Calculated properties

Task: estimate the rev-vdW-DF2 result for the band of the bend of OH bonded to Ga and In (the higher in wavenumber of 2 such; one mode per cell) at the reacting site before the step O-MoO2Cl* + H2O → O-MoO2(OH)* + HCl (earlier: MoO2Cl2 binds at O-H and loses Cl as HCl) on amorphous InGaZnO4 with 6.9 OH/nm² (1.2 nm² per periodic cell) (remark: not checked against measurements; one small patch, and a learned potential made the glass).
Answer: per-cell infrared absorption intensity for light polarized normal to the surface 0.3 km/mol

Q: What does r2SCAN+rVV10 give for the band of the O-H stretch of OH bonded to three Mg (9 modes per cell) at the reacting site before the step O-H* + Hf(NMe2)4 → O-Hf(NMe2)3* + HNMe2 on hydroxylated MgO(111), with 13.1 bridging OH per nm² (0.9 nm² per periodic cell) (remark: not checked against measurements)?
A: The per-cell infrared absorption intensity for light polarized normal to the surface is 20 km/mol.

Task: estimate the HSE06-D3(BJ) result for the band of the bend of NH bonded to Ru and Si (the lower in wavenumber of 2 such; one mode per cell) at the reacting site after the step N-H* + RuCp2 → N-Ru(C5H5)* + CpH on (0001) face of beta-Si3N4 carrying 6.0 NH2 sites and 6.0 NH sites per nm² (1.5 nm² per periodic cell) (remark: not checked against measurements; the product may have lower forms; less sure, as it couples to atoms that were held).
Answer: per-cell infrared absorption intensity for light polarized normal to the surface 0.4 km/mol

Task: estimate the rev-vdW-DF2 result for the band of the Si-H stretch of SiH bonded to Ge and two Si (one mode per cell) beside the reacting site before the step SiH2Cl2(g) → SiHCl2* + H* (at two bonded surface atoms (bare Ge and bare Ge)) on Si(110) with adsorbed H covering the rest of the surface (1.3 nm² per periodic cell) (remark: not checked against measurements).
Answer: per-cell infrared absorption intensity for light polarized normal to the surface 8.1 km/mol

Q: What does rev-vdW-DF2 give for the band of the rock of CH3 bonded to C (mixed with the N-C stretch of CH2 bonded to C and N; C-C stretch of CH3 bonded to C; the 2nd highest in wavenumber of 3 such; one mode per cell) at the reacting site after the step O-H* + Hf(NEtMe)4 → O-Hf(NEtMe)3* + HNEtMe on α-cristobalite SiO2(101) with 4.9 single silanols per nm² (1.6 nm² cell) (remark: not checked against measurements; the product may have lower forms)?
A: The per-cell infrared absorption intensity for light polarized normal to the surface is 6.3 km/mol.

Q: What does DFT (PBEsol) give for the band of the rock of CH3 bonded to Si (the 3rd highest in wavenumber of 3 such; one mode per cell) at the reacting site after the step Ge-H* + SiMe3(NMe2) → Ge-SiMe3* + HNMe2 on H–Ge(111) (one Ge–H bond per surface Ge) (1.2 nm² per periodic cell) (remark: not checked against measurements; the product may have lower forms)?
A: The per-cell infrared absorption intensity for light polarized normal to the surface is 0.1 km/mol.

Task: estimate the DFT (PBEsol) result for the band of the twist of CH2 bonded to three Ru (mixed with the antisymmetric Ru-C stretch of CH2 bonded to three Ru; one mode per cell) at the reacting site after the step Me* → CH2* + H* (earlier: Me is adsorbed alone) on uncovered (0001) face of ruthenium (1.0 nm² per periodic cell) (remark: not checked against measurements; the product may have lower forms).
Answer: per-cell infrared absorption intensity for light polarized normal to the surface 0.0 km/mol

Q: What does r2SCAN+rVV10 give for the band of the rock of CH3 bonded to N (mixed with the antisymmetric deformation of CH3 bonded to N; the highest in wavenumber of 3 such; 4 modes per cell) at the reacting site after the step Hf(NMe2)4 → Hf(NMe2)3* + NMe2* on adsorbate-free GaN(10-10) (1.0 nm² per periodic cell) (remark: not checked against measurements; the product may have lower forms)?
A: The per-cell infrared absorption intensity for light polarized normal to the surface is 25 km/mol.

Q: What does r2SCAN+rVV10 give for the band of the antisymmetric Si-C stretch of CH3 bonded to Si (mixed with the rock of CH3 bonded to Si; 2 modes per cell) at the reacting site after the step O-H* + SiMe3(NMe2) → O-SiMe3* + HNMe2 on OH-terminated monoclinic ZrO2(-111) (4.5 bridging OH nm⁻²) (1.3 nm² per periodic cell) (remark: not checked against measurements; the product may have lower forms)?
A: The per-cell infrared absorption intensity for light polarized normal to the surface is 0.2 km/mol.

Task: estimate the r2SCAN+rVV10 result for the band of the antisymmetric deformation of CH3 bonded to three Mo (mixed with the umbrella of CH3 bonded to three Mo; the lower in wavenumber of 2 such; one mode per cell) at the reacting site after the step Pt(MeCp)Me3 → Pt(MeCp)Me2* + Me* on bare Mo(110) (1.1 nm² cell) (remark: not checked against measurements; other bonds also changed, which the equation doesn't show; the product may have lower forms).
Answer: per-cell infrared absorption intensity for light polarized normal to the surface 2.7 km/mol

Task: estimate the rev-vdW-DF2 result for the band of the rock of CH3 bonded to C (mixed with the twist of CH2 bonded to C and S; rock of CH2 bonded to C and S; one mode per cell) at the reacting site after the step OH* + EtSH → SEt* + H2O on hydroxylated (-111)-oriented monoclinic HfO2 surface with 2.3 × 10¹⁴ terminal and 2.3 × 10¹⁴ bridging OH per cm² (1.3 nm² per periodic cell) (remark: not checked against measurements; the product may have lower forms).
Answer: per-cell infrared absorption intensity for light polarized normal to the surface 0.4 km/mol

Task: estimate the DFT (PBEsol) result for the band of the twist of NH2 bonded to Al and Hf (mixed with the wag of NH2 bonded to Al and Hf; one mode per cell) at the reacting site before the step N-H* + N-Hf(NH2)3* → (N)2Hf(NH2)2* + NH3 (earlier: HfCl4 binds at N-H and loses Cl as HCl, then NH3 replaces the grafted group's Cl with NH2, releasing HCl (three times)) on AlN(10-10), with one NH2 on each top Al and one H on each top N (0.9 nm² cell) (remark: not checked against measurements; another conformer than in r2SCAN+rVV10).
Answer: per-cell infrared absorption intensity for light polarized normal to the surface 0.4 km/mol

Task: estimate the DFT (PBEsol) result for the band of the rock of SiH2 bonded to Cl and O (mixed with the antisymmetric Al-O stretch of O bonded to two Al and Si; one mode per cell) at the reacting site after the step O-H* + SiH2Cl2 → O-SiH2Cl* + HCl on hydroxylated α-Al2O3(0001) (15.3 bridging OH/nm²) (1.4 nm² per periodic cell) (remark: not checked against measurements; the product may have lower forms; rough, from few k-points).
Answer: integrated IR absorption intensity per cell, summed over both in-plane polarisations 170 km/mol